First-principles data

* amorphous InGaZnO4 (cooled at 3 K/ps), In atom (neighbours O at 2.09, 2.12, 2.15, 2.17 and 2.21 Å; nearest metal Ga at 3.00 Å; 2.11 Å from the defect) at an O vacancy (charge +1; the missing O was bonded to 1 In, 1 Ga and 2 Zn; nearest metals Ga at 1.6 Å, In at 2.1 Å, Zn at 2.5 Å, Zn at 2.5 Å and Zn at 3.7 Å): HSE06 on r2SCAN geometries (remark: not checked against measurements; a learned potential made the glass; this method's Ga and In couplings were 30 to 70% too small in two measured radicals; the isotropic part lacks core polarization; this form is never the stable one in HSE06) A_iso(¹¹⁵In) 328 MHz, principal value of A(¹¹⁵In) with the smallest magnitude 307 MHz, principal value of A(¹¹⁵In) with the second-largest magnitude 308 MHz, A_max(¹¹⁵In) (hyperfine principal value of largest magnitude) 371 MHz
* butanal adsorbed on amorphous SiO2 with 2.1 OSiMe3 and 2.1 OH per nm², molecular adsorption, coverage 0.69 nm⁻²: rev-vdW-DF2//r2SCAN+rVV10 (remark: not checked against measurements; one small patch, and a learned potential made the glass; the surface is metastable, as it has a lower form; at best metastable, as a reacted form is lower in r2SCAN+rVV10) adsorption energy (negative if bound) -0.60 eV
* cyclo[CH(CH2CH3)CH2CH2CH2CH2]* → cyclo[C(CH2CH3)CH2CH2CH2CH2]* + H* on Ru(10-11): r2SCAN+rVV10//rev-vdW-DF2 (remark: not checked against measurements) reaction energy for separately adsorbed reactants and products -0.29 eV